r2SCAN+rVV10 run on EuInAlS4 (No. 40) finished: heat of formation = -1.45 eV atom⁻¹